First-principles data

DD-PBE0 gives Cl_O in amorphous In-Ga-Zn-O (In:Ga:Zn = 1:4:1) (O site originally coordinated by three Ga at 1.90, 1.90 and 1.92 Å, Fermi level at the CBM, relative to ½Cl2 and ½O2) (remark: a learned potential made the glass; not checked against measurements; one site in one model; may include the glass's own relaxation; includes a lasting rearrangement of the glass) a ΔE_f (charge +1) of 3.18 eV and a ΔE_f (charge -1) of 2.78 eV.

HSE06 (relaxed in HSE06) gives F on O's site in amorphous In-Ga oxide (In:Ga = 3:1) (at an O site originally bonded to In at 2.14 Å, In at 2.19 Å, In at 2.28 Å, Fermi level at the conduction band minimum, against ½F2 and ½O2) (remark: a learned potential made the glass; not checked against measurements; one site in one model) a ΔE_f (charge +1) of -1.58 eV and a ΔE_f (charge -1) of 1.70 eV.

HISS gives interstitial F in amorphous In-Ga-Zn oxide (In:Ga:Zn = 5:1:6) (at a site where it rests at charge -1 as a fluoride ion, with F bonded to Zn at 2.06 Å, Zn at 2.10 Å, Fermi level at the conduction band minimum, against ½F2) (remark: a learned potential made the glass; not checked against measurements; one site in one model) a ΔE_f (charge -1) of -3.37 eV.

HSE06 (relaxed in HSE06) predicts that F_O in amorphous In-Ga-Zn-O (In:Ga:Zn = 2:1:1) (site: O, original coordination: 2 Ga (1.83, 1.84 Å) + 1 Zn (2.03 Å), Fermi level: CBM, reference states: ½F2 and ½O2) (remark: a learned potential made the glass; not checked against measurements; one site in one model) has a ΔE_f (charge +1) of -0.95 eV.

r2SCAN meta-GGA gives self-trapped holes (a peroxide at charge +2) in amorphous In-Ga-Zn oxide (In:Ga:Zn = 1:1:2) (on atoms within a few Å of an O site at the top of the valence band, originally bonded to Zn at 1.82 Å, Zn at 1.91 Å, In at 2.14 Å, Fermi level at the conduction band minimum, against the perfect film) (remark: a learned potential made the glass; not checked against measurements, and a related check on crystals missed; one site in one model; the holes would rather be in the valence band) a ΔE_f (charge +2) of 3.15 eV.

HISS predicts that an interface-adjacent H interstitial at the coherent Al0.25Ga0.75N/GaN(0001) heterointerface (5.0 Å into the Al0.25Ga0.75N from interface 1, the Ga face, (0001), of GaN against Al0.25Ga0.75N, bonded to 1 N at charge +1, bonded to 1 Al + 2 Ga at charge -1, Fermi level at the VBM of GaN, against H2 molecules) (remark: one site in one model; not checked against measurements) has a ΔE_f, charge state +1 of -1.04 eV, a ΔE_f, charge state 0 of 3.11 eV and a ΔE_f, charge state -1 of 5.46 eV.

rev-vdW-DF2 predicts that atomic H adsorbed on Ru(0001) precovered with 1.3 dmpd per nm² (1.59 nm² cell, dmpd: 2,4-dimethylpentadienyl) (remark: this method missed its lab check on clean surfaces) has an E_form (ref. H2(g)) of -0.57 eV.

HSE06 (relaxed in HSE06) predicts that interstitial O in amorphous In-Zn oxide (In:Zn = 2:1) (at a site where it rests at charge 0 as a peroxide ion, with O bonded to Zn at 2.02 Å, In at 2.31 Å, and O bonded to In at 2.12 Å, Zn at 2.15 Å, Zn at 2.16 Å, Fermi level at the conduction band minimum, against ½O2) (remark: a learned potential made the glass; not checked against measurements, and a related check on crystals missed; one site in one model; a lower form of another sort isn't counted) has a ΔE_f (charge -1) of 0.85 eV.

r2SCAN+rVV10//rev-vdW-DF2 predicts that HCO adsorbed on Mo(110) precovered with 7.1 F per nm² (1.12 nm² cell) (remark: the same calculation in rev-vdW-DF2 missed its lab check on clean surfaces; the layer rearranges into a higher form than its reference, and a lower one may exist) has a formation energy (gas-phase references: CH4, H2O, H2) of 0.60 eV and an adsorption energy relative to that on the clean surface (positive = destabilized) of 0.35 eV.

rev-vdW-DF2 predicts that NH2N/Rh(211) (remark: this method missed its lab check) has an E_f (vs. NH3(g), H2(g)) of 0.86 eV.

HISS predicts that amorphous indium gallium zinc oxide (In:Ga:Zn = 2:1:2 in atomic ratio) with interstitial hydrogen (mean over sites, Fermi level at the conduction band minimum, against ½H2) (remark: a learned potential made the glass; not checked against measurements) has a ΔE_f (charge +1) of -0.66 eV and a ΔE_f for q = -1, considering only hydridic H for q = -1 of 0.79 eV.

HSE06 (relaxed in HSE06) predicts that an O vacancy holding one H in amorphous Ga-Zn oxide (Ga:Zn = 1:2) (mean over sites, Fermi level at the conduction band minimum, against ½O2 and ½H2) (remark: a learned potential made the glass; not checked against measurements; some of its traps are shallow in r2SCAN, and may ionise in a larger cell) has a ΔE_f (charge -1) of 4.24 eV.

DD-PBE0 predicts that a defect of charge +2 consisting of holes self-trapped as a peroxide in non-crystalline In2O3 (localized within a few Å of a VBM O site, initial d(O–In) = 2.06, 2.12, 2.35 Å, E_F = E_CBM, vs. the pristine film) (remark: a learned potential made the glass; not checked against measurements, and a related check on crystals missed; one site in one model) has a ΔE_f (charge +2) of 2.05 eV.

rev-vdW-DF2 gives Ti(NH2)F4 adsorbed on the N/Ti-terminated TiN(100) surface (remark: this method missed its lab check) a formation energy w.r.t. Ti(s) + HF(g) + NH3(g) + H2(g) of -9.56 eV.

rev-vdW-DF2 predicts that Ir(CH2CHCH2)(CO)2/Ir(211) (remark: this method missed its lab check) has a formation energy w.r.t. Ir(s) + CH4(g) + H2O(g) + H2(g) of 2.99 eV.

RPBE predicts that a vacancy on the bcc W(310) surface (larger simulation cell, 156 sites, ideal bulk termination) (remark: not checked against measurements) has a formation energy referenced to the bulk of 0.20 eV.

r2SCAN+rVV10//rev-vdW-DF2 gives OSiO adsorption on Ni-terminated δ-Ni2Si(100), axes ordered b < a < c (remark: the same calculation in rev-vdW-DF2 missed its lab check) a formation energy (gas-phase references: H2O, SiH4, H2) of -1.89 eV.

r2SCAN+rVV10//rev-vdW-DF2 predicts that SiFCH3 adsorbate on TaSi2(10-12), Si-terminated (remark: the same calculation in rev-vdW-DF2 missed its lab check) has a formation energy w.r.t. CH4(g) + SiH4(g) + HF(g) + H2(g) of -1.52 eV.

RPBE//rev-vdW-DF2 gives SiCl2F adsorbate on Mo5Si3(110), Si-terminated (remark: the same calculation in rev-vdW-DF2 missed its lab check) a formation energy w.r.t. HF(g) + SiH4(g) + HCl(g) + H2(g) of -2.70 eV.

HISS gives the nitrogen-on-oxygen substitutional defect in InGaZnO4 (amorphous, low density, 5.24 g/cm³) (at an O site with original Zn–O bonds of 1.99 and 2.00 Å and In–O bonds of 2.05 and 2.16 Å, E_F at the CBM, referenced to ½N2 and ½O2) (remark: a learned potential made the glass; not checked against measurements, and a related check on crystals missed; one site in one model) a ΔE_f (charge +1) of 6.24 eV and a ΔE_f (charge -1) of 3.60 eV.

DD-PBE0 predicts that amorphous indium gallium zinc oxide (In:Ga:Zn = 2:1:3 in atomic ratio) with interstitial oxygen (at a site where it rests at charge 0 as a peroxide ion, with O bonded to In at 2.09 Å, In at 2.19 Å, and O bonded to In at 2.20 Å, Zn at 2.24 Å, Fermi level at the conduction band minimum, against ½O2) (remark: a learned potential made the glass; not checked against measurements, and a related check on crystals missed; one site in one model) has a ΔE_f (charge 0) of 0.96 eV and a ΔE_f (charge -2) of -1.57 eV.

r2SCAN+rVV10//rev-vdW-DF2 predicts that Zn(acac) adsorbed on Cu(111) (acac: acetylacetonate) (remark: the same calculation in rev-vdW-DF2 missed its lab check) has a formation energy w.r.t. Zn(s) + CH4(g) + H2O(g) + H2(g) of 4.65 eV.

optB88-vdW//rev-vdW-DF2 gives CH3C(CH)(CH3)NH2 adsorbed on Co(0001) (remark: the same calculation in rev-vdW-DF2 missed its lab check) a formation energy (gas-phase references: CH4, NH3, H2) of 2.42 eV.

RPBE//rev-vdW-DF2 predicts that CH2CCHCCH2 on the silicon-terminated PtSi(011) surface, Miller index referred to axes b < a < c (remark: the same calculation in rev-vdW-DF2 missed its lab check) has an E_f (vs. CH4(g), H2(g)) of 6.88 eV.

rev-vdW-DF2 gives CNH2 adsorbed on Si-terminated C54-TiSi2(111) (remark: this method missed its lab check) a formation energy (gas-phase references: CH4, NH3, H2) of 1.78 eV.

HSE06 hybrid DFT predicts that one added water molecule (whole or as two hydroxyls) in amorphous In-Zn oxide (In:Zn = 5:1) (at a site beside a void where it rests at charge 0 as two hydroxyls, with O bonded to In at 2.23 Å, In at 2.32 Å, In at 2.50 Å, and O bonded to In at 2.14 Å, In at 2.31 Å, In at 2.41 Å, Fermi level at the conduction band minimum, against water vapour) (remark: a learned potential made the glass; not checked against measurements, and a related check on crystals missed; without dispersion; one site in one model) has a ΔE_f (charge 0) of -0.77 eV.

HISS gives substitutional F on the O site in amorphous Ga-Zn-O (Ga:Zn = 1:5) (Fermi level at the conduction band edge, reference states ½F2 and ½O2, oxygen site with original nearest neighbors Ga (1.80 Å) and Zn (1.89, 1.98 Å)) (remark: a learned potential made the glass; not checked against measurements; one site in one model) a ΔE_f (charge +1) of -0.26 eV.

optB88-vdW//rev-vdW-DF2 gives CHOH adsorbed on Si-terminated ZrSi2(021) (axes c < a < b) (remark: the same calculation in rev-vdW-DF2 missed its lab check) a formation energy (gas-phase references: CH4, H2O, H2) of 1.27 eV.

HISS predicts that an O vacancy near the interface of SiO2 deposited on the polar faces of GaN (1.8 Å into the amorphous SiO2 from interface 2, the N face, (000-1), of GaN against SiO2, at a site bonded to 1 Ga + 1 Si, Fermi level at the VBM of GaN, against O2 molecules) (remark: one site in one model; the defect moves or rebonds away from this site; not converged with the cell's size; not checked against measurements) has a ΔE_f, charge state +2 of -0.41 eV and a ΔE_f, charge state +1 of 2.66 eV.

r2SCAN+rVV10//rev-vdW-DF2 gives SiBr2I adsorbed on Si-terminated tetragonal MoSi2(112) (remark: the same calculation in rev-vdW-DF2 missed its lab check) a formation energy w.r.t. HBr(g) + SiH4(g) + HI(g) + H2(g) of -3.73 eV.

r2SCAN meta-GGA gives N_O in amorphous In-Ga-Zn-O (In:Ga:Zn = 3:1:1) (O site with nearest neighbors before doping at 1.96, 2.06, 2.14 Å (Zn) and 2.08 Å (In), E_C − E_F = 0, energies referred to ½N2 and ½O2) (remark: a learned potential made the glass; not checked against measurements, and a related check on crystals missed; one site in one model; in a larger cell the conduction band may take its electrons) a ΔE_f (charge -1) of 4.41 eV.

rev-vdW-DF2 predicts that Ta(CH3OH)(CH3O)2(NH2) on N-terminated ε-TaN(10-11) (remark: this method missed its lab check) has a formation energy relative to Ta(s), CH4(g), H2O(g), NH3(g) and H2(g) of -2.33 eV.